Calculated properties

| Formula | Symmetry | Case | Method | Remark | Result |
|---|---|---|---|---|---|
| L12 Co3Ta | - | neutral Ta vacancy, 32-atom host supercell | r2SCAN | - | density of states within about 0.4 eV of the Fermi level 0.617 states/eV per atom; spin polarisation near the Fermi level -83.34 %; net spin moment of the cell 19.53 μB; largest spin moment on one atom 1.357 μB |
| trigonal SiH | P-3m1, no. 164 | 2D sheet, 3L | r2SCAN | - | electron affinity 2.94 eV |
| Y2TaSbO8 | P2 | - | LDA | doubtful: it includes the strain energy of another functional's geometry | energy of mixing from YTaO4 and YSbO4 in the P2/c structure -1.161 meV/atom |
| lacunar spinel Nb4GaSe8 | - | (001)-oriented surface, 5.2 Å thick layer | PBEsol | - | work function 4.89 eV |
| trigonal NaK2Cl3 | P-3m1, no. 164 | (11-20)-oriented surface, 6.5 Å thick layer | HSE06@PBE | - | calculated band gap 5.37 eV |
| rock-salt ZrN | Fm-3m, no. 225 | (001)-oriented surface, 13.8 Å thick layer | PBE | - | mean distance to the nearest neighbour 2.244 Å; distance between the film's outermost nuclei 11.61 Å; shortest distance between two atoms 2.148 Å |
| monoclinic Pt2GeSi | P2_1/m, no. 11 | (010)-oriented surface, 3.6 Å thick layer | PET-OMat-S (machine-learned potential) | - | surface energy 0.81 J/m² |
| trigonal KCsBr2 | P-3m1, no. 164 | (11-20)-oriented surface, 4.7 Å thick layer | PBEsol | - | calculated band gap 4.42 eV |
| monoclinic Mo3WTeS4Se3 | Pm, no. 6 | - | r²SCAN+rVV10 | - | mean distance from S to its 3 nearest neighbours 2.408 Å; mean distance from Te to its 3 nearest neighbours 2.706 Å |
| trigonal AuMg3 | P-3c1, no. 165 | (0001)-oriented surface, 4.3 Å thick layer | PBE | - | density of states within about 0.2 eV of the Fermi level 0.477 states/eV per atom |
| hexagonal Ni3Hf | P6_3/mmc, no. 194 | (0001)-oriented surface, 6.4 Å thick layer | PBEsol | doubtful | density of states within about 0.2 eV of the Fermi level 0.799 states/eV per atom |
| Ga5As2Sb3 | R3m | Ge substituting for Ga (site 4 of 5), 20% Ge | PBEsol | - | density of states within about 0.4 eV of the Fermi level 0.275 states/eV per atom |